1. La1 Na1 O6 V2 (P4mm): r2SCAN+U largest atomic magnetic moment 0.96 μB, saturation magnetic polarisation J$_s$ 0.00 T, modulus of the electron spin polarization P(E$_F$) 0.0 %, lowest energy among non-FM spin configurations, referenced to FM -6 meV per magnetic atom
2. Fe2 Li4 O9 Zr2 (Cmmm), compare: mixture: PBEsol against the same mixture relaxed again PBEsol energy relative to the mixture of competing phases 28 meV per atom
3. NaAsF4 (P21212): r2SCAN atomic volume 15 Å3/atom
4. As1 Na1 Sr1 (P-62m): HSEsol net magnetic moment μ 0.0 Bohr magnetons per atom
5. Ba1 Fe4 O11 Sr3 (Cmmm): r2SCAN+U net magnetic moment μ 0.0 Bohr magnetons per atom
6. C3 Sn1 Ta1 V4 (Pmn2$_1$): PBE atomic volume 12 Å3/atom
7. Br3 Li1 (C2/m): DD-r2SCANH with spin-orbit coupling calculated energy gap 2.8 eV
8. Mo1 Ni1 O4 (C2/m): r2SCAN+U (remark: the magnetic order is undecided) net magnetic moment μ 0.3 Bohr magnetons per atom